r2SCAN+U gives Mg14ZnCrO16 (space group Pmmm, orthorhombic) a mean electron mass of 1.40 m_e.
r2SCAN+U gives FeZrF6 (space group P-1, triclinic) a mean electron mass of 9.60 m_e.
r2SCAN gives Li2Ti2CoIrSi2 (space group P-4m2, tetragonal) a mean electron mass of 1.80 m_e.
r2SCAN+U gives Sr2VMoO6 (space group Fmm2, orthorhombic) a mean electron mass of 1.10 m_e.
r2SCAN predicts that LiTi2(AsO4)3 (space group R-3c, rhombohedral) has a mean electron mass of 3.50 m_e.
r2SCAN+rVV10 predicts that C6H5CuOS (space group P2_12_12_1, orthorhombic) has a mean electron mass of 1.20 m_e.
r2SCAN gives KCoZrS3 (space group Cmcm, orthorhombic) a mean electron mass of 1.10 m_e.
r2SCAN predicts that RbZnP3O9 (space group R32, rhombohedral) has a mean electron mass of 0.53 m_e.
r2SCAN predicts that Sr5O(PO4)3 (space group P63/m) has a mean electron mass of 21.00 m_e.
r2SCAN+rVV10 predicts that K6CdBr8 (space group Fm-3m, cubic) has a mean electron mass of 0.52 m_e.
r2SCAN gives Al2O3 (space group R-3, rhombohedral) a mean electron mass of 0.41 m_e.
r2SCAN predicts that Rb3La2PuO6 (space group C2/m, monoclinic) has a mean electron mass of 0.88 m_e.